Calculated properties

Within r2SCAN+SOC, Ga3GeLa2 (#25) is found to have a density of states within about 0.2 eV of the Fermi level of 0.354 states/eV per atom.
Al4NAs3 (Amm2) (+0.5% biaxial strain in the (001) plane) was studied in PBEsol (remark: doubtful: the average over energy may be far from the value at the Fermi level itself, and can even change the other way), where its density of states within about 0.2 eV of the Fermi level equals 0.136 states/eV per atom.